Task: estimate the r²SCAN+rVV10 result for AlCsP2Se2S5 in #5.
Answer: effective mass of conduction electrons along a direction inclined 16° to the reciprocal lattice vector a* 0.63 m_e, conduction-band effective mass along b 1.7 m_e and electron effective mass m_e* at 16° from c 3.0 m_e

Task: estimate the r²SCAN result for Sn3Pt4PdCa2 in #115.
Answer: magnitude of the Pd quadrupole coupling constant 60.3 MHz and highest Pd NQR frequency 18.1 MHz

Task: estimate the r²SCAN+U+rVV10 result for MnPbI4 in #12.
Answer: VBM-referenced center of mass of the occupied I 5p partial DOS -1.91 eV

Task: estimate the r²SCAN result for Al8LaSr3 in #160 (remark: metallic, and in good metals electrons carry most of the heat).
Answer: bulk modulus divided by modulus of rigidity 1.31, longitudinal wave velocity 5.54 km s⁻¹, transverse sound velocity 3.41 km s⁻¹, Debye-averaged speed of sound 3.76 km s⁻¹, T_D 393 K and lower limit of lattice thermal conductivity 0.85 W/mK

Task: estimate the r²SCAN+rVV10 result for Pu2YLi3Te6 in #12.
Answer: E_f -1.39 eV/atom

Q: What does HSE give for IrPtMg2O8 in #65?
A: The max abs(m) in O atomic spheres is 0.33 μ_B and the max abs(m) in Pt atomic spheres is 0.16 μ_B.

Task: estimate the r²SCAN result for Ti4Ge2CO in #164.
Answer: per-atom electron population of the occupied C(2p) states 3.3, occupied C 2p band center relative to the Fermi level -3.75 eV, per-atom electron population of the occupied O(2p) states 5.0 and occupied O 2p band center relative to the Fermi level -7.56 eV

Q: What does r²SCAN give for CuCo4FeSe8 in F-43m?
A: The closest Co–Se contact distance is 2.36 Å, the closest Fe–Se contact distance is 2.37 Å and the closest Cu–Se contact distance is 2.39 Å.

Task: estimate the r²SCAN+rVV10 result for C8H3BrO4Zn in #14.
Answer: ⟨V_Bader⟩(Zn) 11.0 Å3, ⟨V_Bader⟩(H) 6.3 Å3, ⟨V_Bader⟩(C) 9.0 Å3, ⟨V_Bader⟩(O) 15.5 Å3 and ⟨V_Bader⟩(Br) 36.2 Å3

Task: estimate the r²SCAN result for CaYPt2 in Pmn21.
Answer: bare conduction-electron plasma energy E_p 3.47 eV, lowest bulk plasmon energy 10.05 eV, solar absorptivity of the opaque material 48 %, fraction of daylight transmitted by a 10-nm-thick film 28 %, width of the hyperbolic region 0.00 eV and avg. Im ε_inter for λ from 800 to 2500 nm 24

Task: estimate the r²SCAN result for YNiAl4 in Pmma.
Answer: ratio of absorption cross-section to particle volume for a small sphere suspended in water at wavelengths of 400 to 700 nm 11 μm²/μm³ and ratio of absorption cross-section to particle volume for a small sphere suspended in water at wavelengths of 700 to 1350 nm 3.3 μm²/μm³

Q: What does r²SCAN give for AuRhMn2N in #123?
A: The per-atom electron population of the occupied N(2p) states is 4.3 and the occupied N 2p band center relative to the Fermi level is -5.83 eV.